DFT results

compound & symmetry & case & functional & remark & result \\
\hline
AsCaISr & No. 25 & +1% biaxial strain in the (001) plane, other dimensions held & HSE03 & - & calculated minimum direct band gap 1.507 eV \\
AgMnPtSn & No. 216 & on the lattice of MnPtAgGe & PW91 & - & mean density of states in a window of roughly ±0.2 eV centred on E_F 0.330 states/eV per atom; average v_F 6.631 10⁵ m/s; DOS spin polarization near E_F -2.41 %; highest spin moment of any atom 3.663 Bohr magnetons \\
CCrNNb & No. 160 & - & PBE+D2 & doubtful & mean density of states in a window of roughly ±0.2 eV centred on E_F 0.312 states/eV per atom; DOS spin polarization near E_F -22.71 % \\
PbTi2SnSe6 & P4/mmm & - & DFT-LDA & - & calculated electronic band gap 0.00 eV \\
TiIr3O8 & C2/m & - & PBEsol+U & - & calculated electronic band gap 0.00 eV \\
MoNb & No. 65 & +0.75% shear strain between [010] and [100] & GGA-PBE & without LO-TO splitting & highest Γ-point phonon frequency 240 cm⁻¹ \\
NTaTi & No. 129 & -1% biaxial strain in the (100) plane & GGA-PBE & - & mean atomic volume 12.6 Å^3/atom \\
AlAuGa & No. 216 & - & GGA-PBE & without LO-TO splitting & highest Γ-point phonon frequency 223 cm⁻¹ \\
Mo₃N₄Ti & No. 10 & - & PET-MAD-S 1.6 (machine-learned potential) & - & bulk modulus 267 GPa \\
CsCl-type AgGd & - & - & GGA-PBEsol & - & average v_F 3.987 10⁵ m/s; highest spin moment of any atom 6.822 Bohr magnetons \\
Al₂N₆Sc₃Y & No. 5 & - & GGA-PBE & - & mean atomic volume 11.2 Å^3/atom \\
CdPbSnTe₄ & No. 160 & -4.5% uniaxial strain along [0001] & r²SCAN & - & mean density of states in a window of roughly ±0.2 eV centred on E_F 0.506 states/eV per atom \\
O₈SiZr₃ & No. 123 & - & DFT-LDA & - & mean atomic volume 10.0 Å^3/atom \\
HfTaTe₆V & No. 156 & - & PBE+D3(BJ) & - & D_calc 8.409 g/cm³; average nearest-neighbour interatomic distance 2.782 Å; lattice parameter a 3.717 Å; lattice constant c 19.41 Å; ⟨d_NN⟩ (Te site, 3-fold coordination) 2.782 Å \\
InGa2Sb3 & I-4m2 & +2.4% biaxial strain in the (100) plane, other dimensions held & GGA-PBEsol & - & total energy per atom referenced to zero strain 11.54 meV atom⁻¹; average in-plane stress (σ_xx + σ_yy)/2 (tensile > 0) 2.487 GPa \\
cubic perovskite PbSnO3 & Pm-3m & - & GGA-PBEsol & - & electron effective mass 0.22 m_e \\